Computed values

[ωB97M-V//r²SCAN+rVV10] CO₂ adsorbate on the (0001) surface of α-quartz SiO₂ with a geminal silanol coverage of 9.7 per nm², undissociated, 0.70 molecules/nm² (remark: the same calculation in r2SCAN+rVV10 missed its lab check): adsorption energy E_ads (negative = exothermic) = -0.24 eV